Calculations on a pair of neutral Ta and Os atoms in vacuum (lowest-lying state found, taken as positive with the positive pole at Os) with scalar-relativistic r2SCAN yield a dipole moment (0.45 Å apart) of -1.15 D, a dipole moment (0.5 Å apart) of -1.23 D, a dipole moment (0.6 Å apart) of -1.40 D, a dipole moment (0.7 Å apart) of -5.15 D, a dipole moment (0.8 Å apart) of -3.15 D and a dipole moment (0.9 Å apart) of -2.75 D.
With ωB97M-V without VV10//ωB97X-D3(BJ), we obtain for gaseous SnCl3(NHMe) (name: trichloro(methylamido)tin) a dipole moment of 2.69 D.
With PBE0-D3(BJ), we obtain for gaseous PMe2Cl a dipole moment of 2.41 D, a HOMO energy of -6.94 eV, a calculated HOMO-LUMO gap of 6.47 eV, a zero-point energy of 201.5 kJ/mol, a standard entropy at 298 K of 323 J/(mol K) and a harmonic wavenumber of the strongest infrared band of 488 cm-1.
Calculations on a pair of neutral N and Pd atoms in vacuum (lowest-lying state found, taken as positive with the positive pole at Pd) with scalar-relativistic r2SCAN yield a dipole moment (1 Å apart) of -2.61 D, a dipole moment (1.1 Å apart) of -0.48 D, a dipole moment (1.2 Å apart) of 0.16 D, a dipole moment (1.3 Å apart) of 0.83 D, a dipole moment (1.4 Å apart) of 1.45 D and a dipole moment (1.5 Å apart) of 1.99 D.
With scalar-relativistic r2SCAN, we obtain for a pair of neutral Ti and Ge atoms in vacuum (lowest-lying state found, taken as positive with the positive pole at Ge) a dipole moment (2 Å apart) of -3.14 D and a dipole moment (2.2 Å apart) of -3.09 D.
Calculations on gaseous SiF3(NMe2) (name: (dimethylamino)trifluorosilane) with ωB97M-V without VV10//ωB97X-D3(BJ) yield a dipole moment of 2.90 D.
Calculations on gaseous NSi2H6 (name: disilylaminyl radical) with ωB97M-V without VV10//ωB97X-D3(BJ) yield a dipole moment of 0.69 D.
With scalar-relativistic r2SCAN, we obtain for an isolated pair of neutral Ne and Rb atoms (lowest electronic state found, positive if the Rb end is positive) a dipole moment (1.8 Å apart) of -0.61 D, a dipole moment (2 Å apart) of -0.95 D, a dipole moment (2.2 Å apart) of -1.17 D, a dipole moment (2.4 Å apart) of -1.28 D, a dipole moment (2.6 Å apart) of -1.28 D and a dipole moment (2.8 Å apart) of -1.22 D.